{"formula": "amorphous InGaZnO4", "case": "In atom (bonded to 5 O; to 6 O without the defect; 2.62 Å from the defect) at interstitial H (charge +1; as a hydroxyl; nearest metals Ga at 2.5 Å, In at 2.6 Å, In at 2.7 Å, In at 2.9 Å and Ga at 2.9 Å)", "xc": "HSE06 on r2SCAN geometries", "remark": "such values missed their lab check, which had only other elements; a learned potential made the glass; includes a lasting rearrangement of the glass", "¹¹⁵In quadrupolar coupling constant C_Q [MHz]": 364}